First-principles data

compound; system; functional; remark; log10 of the reaction probability per collision from the gas (300 °C, if the layer doesn't block it)
the reaction Ru(CH2CHCHCH2)(PhEt)* → Ru(cyclo[C(CHCH3)CHCHCHCHCH])(CH2CHCHCH2)* + H* on Ru(0001) precovered with 7.5 O per nm²; 1.59 nm² cell, PhEt: ethylbenzene; harmonic transition-state theory on rev-vdW-DF2; "this method missed its lab check on clean surfaces' barriers; may be too fast, as any rise to the separated fragments isn't counted"; 0.0
reaction RhCp(CO)2* → Rh(CO)2* + (Cp)* on Rh(211) precovered with 7.9 O per nm²; A = 1.78 nm²; harmonic transition-state theory on r2SCAN+rVV10//rev-vdW-DF2; "the same calculation in rev-vdW-DF2 missed its lab check on clean surfaces' barriers; the layer rearranges into a higher form than its reference, and a lower one may exist; the slab's lower magnetic state isn't used; may be too fast, as any rise to the separated fragments isn't counted"; 0.0
HCOOH(ads) → CHOH(ads) + O(ads) on Mo(321) at a Br precoverage of 6.3 nm⁻²; A = 1.11 nm²; harmonic transition-state theory on rev-vdW-DF2; "this method missed its lab check on clean surfaces' barriers; any barrier to entering the layer is left out"; -0.2